Simulation summary

Crystal  Space group  System  Theory  Shortest hydrogen-aluminum distance [Å]
Al  Fm-3m  Ru_Al-H_i pair, 108-site cell, d_pair = 4.41 Å, 1 host neighbor in common, CN(H–Al) = 4  DFT (r2SCAN)  1.83